{"compound": "isolated neutral P–Mn atom pair", "system": "lowest electronic state found, relative to the separated-atom limit", "method": "scalar-relativistic ωB97M-V", "remark": "not checked against measurements", "interaction energy (1.1 Å apart) [eV]": 38.64, "interaction energy (1.2 Å apart) [eV]": 24.73, "interaction energy (1.3 Å apart) [eV]": 15.38, "interaction energy (1.4 Å apart) [eV]": 9.151, "interaction energy (1.5 Å apart) [eV]": 5.147, "interaction energy (1.6 Å apart) [eV]": 2.615}
{"compound": "SrPt2Cd4", "space_group": "P42/mnm", "system": "r2SCAN structure", "method": "r2SCAN + Boltzmann transport with a constant mean free path", "remark": "this method missed its lab check; a component's sign depends on the scattering that is assumed; the bands' parts of the mean Hall coefficient nearly cancel, so unequal scattering could change even its sign", "ordinary weak-field Hall coefficient at 295 K (negative if electron-like) (field along a) [×10⁻¹⁰ m³/C]": 0.571, "ordinary weak-field Hall coefficient at 295 K (negative if electron-like) (field along c) [×10⁻¹⁰ m³/C]": -0.163, "ordinary weak-field Hall coefficient at 295 K (negative if electron-like) (averaged over directions) [×10⁻¹⁰ m³/C]": 0.326}
{"compound": "second intermediate in the aqueous cleavage of the Si-N bond of Si(OH)3-N(SiH3)2 (a cluster model of silicon nitride) by HF with H3PO4", "system": "3 further explicit waters, etchant at 1 mol/L, its parts already together, associative path; at this point: adduct", "method": "ωB97M-V/SMD//B3LYP-D4", "Si-N Wiberg bond order (bond to the leaving group)": 0.72, "intrinsic atomic orbital charge on the central Si [e]": 1.88, "intrinsic atomic orbital charge on the leaving N [e]": -1.33, "Si-F Wiberg bond order (new bond)": 0.49}
{"compound": "gas-phase dissociative electron attachment e⁻ + BH(NEt2) → B(NEt2) + H⁻", "method": "PBE0-D3(BJ)//ωB97X-D3(BJ)", "remark": "not checked against measurements", "thermochemical threshold energy at 0 K [eV]": 2.53}
{"compound": "Ca2 Ge2 Sn1", "space_group": "P4/mbm, no. 127", "system": "DFT-r2SCAN optimised crystal structure", "method": "LAK", "product ρλ of resistivity and mean free path (constant mean free path, along a) [×10⁻¹⁶ Ω m²]": 17.6, "product ρλ of resistivity and mean free path (constant mean free path, along c) [×10⁻¹⁶ Ω m²]": 28.3, "product ρλ of resistivity and mean free path (constant mean free path, from the conductivity's mean over directions) [×10⁻¹⁶ Ω m²]": 20.1}
{"compound": "gas-phase negative ion formation via e⁻ + NiHBr → NiH + Br⁻", "method": "PBE0-D3(BJ)//ωB97X-D3(BJ)", "remark": "not checked against measurements", "thermochemical threshold energy at 0 K [eV]": -0.32}
{"compound": "anatase TiO2 with 1 Si for Ti in 16 formula units", "system": "stress-free, space group P-4m2, the ideal anatase cell's axes a ≤ b", "method": "PBEsol on r2SCAN+rVV10 geometries", "remark": "not checked against measurements", "mean Born effective charge of Ti along a [e]": 6.42, "mean Born effective charge of Ti along b [e]": 6.42, "mean Born effective charge of Ti along c [e]": 5.64, "mean Born effective charge of Si along a [e]": 4.90, "mean Born effective charge of Si along b [e]": 4.90, "mean Born effective charge of Si along c [e]": 4.42}
{"compound": "the reaction RhCl3* + Al* → RhCl2* + AlCl* on Rh(111)", "method": "harmonic transition-state theory on r2SCAN+rVV10//rev-vdW-DF2", "remark": "the same calculation in rev-vdW-DF2 missed its lab check on barriers; a lower minimum than the products' lies just after the saddle; no saddle, as the path falls straight to the products; the slab's lower magnetic state isn't used", "log10 of the backward rate constant in s⁻¹ (300 °C, per site at unit coverages)": 4.3}
{"compound": "reaction CClBr2I(g) + e⁻ → CClBrI⁻(g) + Br(g)", "method": "ωB97M-V//ωB97X-D3(BJ)", "remark": "not checked against measurements", "thermochemical threshold energy at 0 K [eV]": -0.05}
{"compound": "alpha-gallium(III) oxide", "space_group": "R-3c, no. 167", "system": "Cu(Ga)", "method": "r²SCAN", "distance from the Cu atom to its nearest neighbour, O (charge +2) [Å]": 1.90, "displacement of the Cu atom from the lattice site (charge +2) [Å]": 0.17, "distance from the Cu atom to its nearest neighbour, O (charge +1) [Å]": 1.91, "displacement of the Cu atom from the lattice site (charge +1) [Å]": 0.12, "distance from the Cu atom to its nearest neighbour, O (charge -1) [Å]": 1.96, "displacement of the Cu atom from the lattice site (charge -1) [Å]": 0.04}
{"compound": "Pt/Pt(111), single adatom at a B-type step", "method": "transition-state theory on r2SCAN+rVV10 with PBEsol's prefactor", "remark": "this method missed its lab check on barriers; the slab's magnetism may be an artefact", "rate per path of hopping along the step's foot (25 °C) [s⁻¹]": 0.33, "rate per path of hopping along the step's foot (100 °C) [s⁻¹]": 120, "rate per path of hopping along the step's foot (250 °C) [s⁻¹]": 98000, "rate per path of hopping along the step's foot (400 °C) [s⁻¹]": 4.1e+06}
{"compound": "free-standing HfO2 slab (parent phase: polar orthorhombic Pca21, orientation: (111), cation layers: 5)", "system": "P ∥ c, 2 × (O → NH) per face, 45 Å² cell", "method": "one-shot HSE06 on r2SCAN+rVV10 orbitals and geometries", "remark": "not checked against measurements; includes the effect of the field from its faces' net charge", "excess energy per surface area (mean of both faces, relative to the crystal and free NH3 and H2O at 0 K) [J/m²]": 1.975, "energy relative to the bulk monoclinic (P21/c) phase and free NH3 and H2O at 0 K [meV per cation]": 625.4, "energy change from the bare film (per O replaced by NH, taking up NH3 and giving off H2O, negative if favorable) [eV]": 0.866}
{"compound": "amorphous phase of InGaZnO4 (3 K/ps quench)", "system": "O atom (bonded to 1 In, 1 Ga and 1 Zn; 3.87 Å from the defect) at an O vacancy (charge +2; the missing O was bonded to 1 In, 1 Ga and 1 Zn; nearest metals Zn at 2.3 Å, Zn at 2.8 Å, Ga at 3.0 Å, Ga at 3.0 Å and In at 3.2 Å)", "method": "HSE06 on r2SCAN geometries", "remark": "such values missed their lab check; a learned potential made the glass", "quadrupole coupling C_Q of ¹⁷O [MHz]": 5.83}
{"compound": "the gas-phase reaction ZnCl(acac) → ZnCl + acac", "system": "acac: acetylacetonato", "method": "r2SCAN-D4//PBE0-D3(BJ)", "remark": "not checked against measurements", "bond dissociation enthalpy at 298 K [kJ/mol]": 395.6}
{"compound": "hexagonal close-packed ruthenium", "system": "palladium–vacancy pair moving on the ruthenium sublattice, path: the lowest for long-range travel", "method": "r²SCAN", "remark": "a rival form or path lies close; the same calculation in PBEsol missed its lab check", "migration volume (positive if pressure raises the barrier) [Å³]": 2.6, "slope of the migration barrier with tensile biaxial strain in the (001) plane [meV/%]": -84, "slope of the migration barrier with tensile strain under uniaxial stress along [100] (minimum over orientations) [meV/%]": -56, "slope of the migration barrier with tensile strain under uniaxial stress along [100] (maximum over orientations) [meV/%]": 19}
{"compound": "free-standing ZrO2 slab (parent phase: polar orthorhombic Pca21, orientation: (001), cation layers: 5)", "system": "polar axis ∥ c, adsorbate-free, P+ and P− faces refer to the as-cut slab", "method": "r2SCAN+rVV10", "remark": "not checked against measurements; the film left that phase as it relaxed, and what it became depends on the search", "mean bond length in cation layer 1 (counted from the polarization's positive face) [Å]": 2.065, "mean bond length in cation layer 2 (counted from the polarization's positive face) [Å]": 2.127, "mean bond length in cation layer 3 (counted from the polarization's positive face) [Å]": 2.141, "mean bond length in cation layer 4 (counted from the polarization's positive face) [Å]": 2.143, "mean bond length in cation layer 5 (counted from the polarization's positive face) [Å]": 2.055}
{"compound": "SiH3SiH* → SiH3* + SiH* on Co/Si-terminated CoSi(100)", "method": "RPBE//rev-vdW-DF2", "activation barrier from the adsorbed reactant [eV]": 0.41}
{"compound": "Cu1 Ge4 Hf2", "space_group": "Cmcm, no. 63", "system": "crystal structure from r2SCAN, cell edges c, a, b in order of increasing length", "method": "GGA-PBEsol", "ballistic conductance per area (across the (001) plane) [×10¹⁵ S/m²]": 0.375, "ballistic conductance per area (across the (100) plane) [×10¹⁵ S/m²]": 0.403, "ballistic conductance per area (across the (010) plane) [×10¹⁵ S/m²]": 0.190, "ballistic conductance per area (across the (110) plane) [×10¹⁵ S/m²]": 0.401, "ballistic conductance per area (across the (101) plane) [×10¹⁵ S/m²]": 0.357, "ballistic conductance per area (across the (011) plane) [×10¹⁵ S/m²]": 0.374}
{"compound": "gas-phase dissociation CH2=C=O⁻ → CO + CH2⁻", "system": "parent molecule: ketene", "method": "ωB97M-V//ωB97X-D3(BJ)", "remark": "not checked against measurements; the ion is at best metastable", "dissociation energy at 0 K [eV]": 2.41}
{"compound": "a free-standing (011) film of 8 cation layers cut from polar orthorhombic (Pca21) Hf0.5Zr0.5O2", "system": "polar axis c, Hf and Zr in alternate planes, with 1 × (NH2⁻ added on the positive face and H⁺ added on the negative face) per 37 Å² cell", "method": "r2SCAN+rVV10", "remark": "not checked against measurements", "change from the bulk in the spacing between cation layers 1 and 2 (counted from the polarization's positive face) [%]": -22.4, "change from the bulk in the spacing between cation layers 2 and 3 (counted from the polarization's positive face) [%]": 10.6, "change from the bulk in the spacing between cation layers 3 and 4 (counted from the polarization's positive face) [%]": -3.2, "change from the bulk in the spacing between cation layers 4 and 5 (counted from the polarization's positive face) [%]": 2.6, "change from the bulk in the spacing between cation layers 5 and 6 (counted from the polarization's positive face) [%]": -2.3, "change from the bulk in the spacing between cation layers 6 and 7 (counted from the polarization's positive face) [%]": 4.6}
{"compound": "cubic scandia", "system": "Sb(Sc), 8a site, CN = 6 (O), d_avg = 2.12 Å", "method": "r²SCAN", "distance from the Sb atom to its nearest neighbour, O (charge +2) [Å]": 1.98, "displacement of the Sb atom from the lattice site (charge +2) [Å]": 0.01, "distance from the Sb atom to its nearest neighbour, O (charge 0) [Å]": 2.17, "displacement of the Sb atom from the lattice site (charge 0) [Å]": 0.14}
{"compound": "second transition state in the aqueous cleavage of the Ge-O bond of GeH(GeH3)2-OH (a cluster model of germanium) by HF2⁻", "system": "3 further explicit waters, etchant at 1 mol/L, associative path; at this point: 2 H transfers", "method": "B3LYP-D4/C-PCM", "Ge-O distance (bond to the leaving group) [Å]": 2.036, "magnitude of the imaginary frequency [cm-1]": 795}
{"compound": "pseudomorphic Ru on fcc Co(111)", "method": "RPBE", "remark": "the same calculation in r2SCAN+rVV10 missed its lab check on wetting", "energy per atom to add monolayer 1 from the unstrained bulk metal (negative if it wets) [eV]": 0.57, "energy per atom to add monolayer 2 from the unstrained bulk metal [eV]": 0.48, "energy per atom to add monolayer 3 from the unstrained bulk metal [eV]": 0.51, "change in surface energy from the first monolayer, against the bulk metal [J/m²]": 1.67, "binding energy per atom of the first monolayer against free atoms (positive if bound) [eV]": 5.41, "energy per atom to bury the first monolayer under the substrate's top layer [eV]": 0.11}
{"compound": "wurtzite CdSe", "space_group": "P63mc", "system": "interstitial W, in the growth that favours it most, with chemical potentials relative to the elements of 0 eV for W", "method": "r2SCAN+rVV10 with HSE06 band edges", "remark": "a lower state may be missing; an unsure finite-size correction; not checked against measurements", "formation energy with Fermi level at valence band top (charge +5) [eV]": 2.59, "formation energy with Fermi level at valence band top (charge +4) [eV]": 2.15, "formation energy with Fermi level at valence band top (charge +3) [eV]": 1.65, "formation energy with Fermi level in mid gap [eV]": 4.02}
{"compound": "aqueous Sn(OH)3-OSn(OH)3 + H2O2 reaction (Sn–O cleaved, etchant O–O bond preserved, SnO2 cluster model)", "system": "1 M etchant, 3 more waters treated explicitly, bond from the metal to the incoming group forms first", "method": "r2SCAN-D4/SMD//B3LYP-D4", "remark": "this method missed its lab check; includes the metal's uptake of water; the metal may hold too few waters; forms with a further bridge, which can be much lower, were left out", "Gibbs energy of the product complex relative to the separated reactants (25 °C) [kJ/mol]": -50.5}
{"compound": "formation of the HfClBr⁺/Cl⁻ ion pair in electron collisions with free HfCl2Br molecules", "method": "r2SCAN-D4//ωB97X-D3(BJ)", "remark": "not checked against measurements", "thermochemical threshold energy at 0 K [eV]": 9.13}
{"compound": "α-cristobalite SiO2(101) with 4.9 single silanols per nm², after replacing 2.5 OH per nm² by F", "system": "reaction OH(surface) + HF(g) → F(surface) + H2O(g), 1.63 nm² slab cell", "method": "RPBE//r2SCAN+rVV10", "remark": "not checked against measurements", "mean reaction energy (from zero up to this coverage) [eV]": -0.42, "mean reaction energy (from 1.2 per nm² up to this coverage) [eV]": -0.41}
{"compound": "the gas-phase reaction Se(NEt2)2 + NH3 → Se(NH2)(NEt2) + HNEt2", "method": "ωB97M(2)//ωB97M-V", "remark": "not checked against measurements; the barrier from the reactants' complex may be much higher", "activation enthalpy at 298 K (one step, from separated reactants) [kJ/mol]": 136.9}
{"compound": "amorphous Si3N4 with 4.3×10¹⁴ cm⁻² NH2 and 4.3×10¹⁴ cm⁻² NH", "system": "Hf(NO3)4 adsorbed on a full inhibitor layer of acetylacetone (enol) (bound by Hacac + NH2* → C5H7O2* + NH3; 3.4 per nm²), less one molecule per cell,, in-plane cell area 1.16 nm²", "method": "ωB97M-V//r2SCAN+rVV10", "remark": "not checked against measurements; one patch of a glass that a learned potential made; the slab has a lower form", "molecular adsorption energy (negative if bound) [eV]": -1.67}
{"compound": "GaN", "space_group": "P63mc", "system": "wurtzite structure, in tension along [0001], other stresses relaxed", "method": "r²SCAN", "remark": "not checked against measurements", "engineering tensile strain at the peak stress [%]": 13.4}
{"compound": "anatase (titanium dioxide)", "system": "Y(Ti), charge -1, atom: Ti with 6 O at 1.91 to 2.00 Å, 3.1 Å from the defect", "method": "PBEsol ΔSCF on r2SCAN geometries", "remark": "such values missed their lab check, which had only other elements", "core-level Ti 2p binding-energy shift (relative to the perfect crystal) [eV]": -0.16}
{"compound": "gas-phase dissociative ionization e⁻ + PhOMe → OPh + CH3⁺ + 2 e⁻", "system": "parent molecule: anisole", "method": "B2GP-PLYP-D3(BJ)//ωB97X-D3(BJ)", "remark": "this method's mean absolute error is over its lab check's limit; spin-contaminated", "thermochemical threshold energy at 0 K [eV]": 12.60}